DFT results

Q: What does r2SCAN on HSE06 geometries give for interstitial Pt (Ptᵢ) in α-gallium(III) nitride (charge +1, spin 1/2, about C1 symmetry, nucleus: Ga with 4 N at 1.89 to 2.10 Å and 1 Pt at 2.45 Å, 2.45 Å from the atom with the most spin) (remark: the sign means little, as η is near 1)?
A: The quadrupole coupling eQVzz/h of ⁶⁹Ga is 34.2 MHz.

Q: What does r2SCAN on HSE06 geometries give for Hg on Ga's site in beta-Ga2O3 (C2/m) (charge 0, spin 1/2, on the Ga site with 6 O at a mean 2.00 Å, about C1 symmetry, nucleus: Ga with 6 O at 1.92 to 2.10 Å, 3.19 Å from the atom with the most spin)?
A: The quadrupole coupling eQVzz/h of ⁶⁹Ga is 13.6 MHz and the net spin on the atom (in its Voronoi cell) is -0.003 electrons.